{"formula": "MoW3Se7Te", "sg": "P3m1", "xc": "rVV10", "ΔHf [eV/atom]": -0.43}
{"formula": "HgZn4Te5", "sg": "R3m", "xc": "PET-MAD-S 1.6 (machine-learned potential)", "ΔHf [eV/atom]": -0.51}
{"formula": "SnGe", "sg": "Amm2", "xc": "r2SCAN", "ΔHf [eV/atom]": 0.28}
{"formula": "ZrTa2Si2", "sg": "P4/mbm", "xc": "r2SCAN", "ΔHf [eV/atom]": -0.68}
{"formula": "VTaCSe2", "sg": "P3m1", "xc": "rev-vdW-DF2", "remark": "doubtful: it includes the strain energy of another functional's geometry", "ΔHf [eV/atom]": -0.77}
{"formula": "Ni2AgIn4", "sg": "R-3m", "xc": "PBEsol", "ΔHf [eV/atom]": -0.06}
{"formula": "Ca2VO3", "sg": "Immm", "xc": "MS1", "remark": "doubtful: it includes the strain energy of another functional's geometry", "ΔHf [eV/atom]": -2.72}
{"formula": "Hf2ZrNi4Si4", "sg": "Immm", "xc": "optB88-vdW", "remark": "doubtful: it includes the strain energy of another functional's geometry", "ΔHf [eV/atom]": -0.82}
{"formula": "MnFePt3Ni3", "sg": "C2/m", "xc": "r²SCAN-L", "remark": "doubtful: it includes the strain energy of another functional's geometry", "ΔHf [eV/atom]": -0.23}
{"formula": "BaTi2TlO6", "sg": "Cm", "xc": "SevenNet-l3i5 (machine-learned potential)", "ΔHf [eV/atom]": -2.49}
{"formula": "Ni4GeSi3", "sg": "P4mm", "xc": "WC", "remark": "doubtful: it includes the strain energy of another functional's geometry", "ΔHf [eV/atom]": -0.43}
{"formula": "Cu2HgSnS4", "sg": "I-42m", "xc": "PET-MAD-S 1.6 (machine-learned potential)", "ΔHf [eV/atom]": -0.41}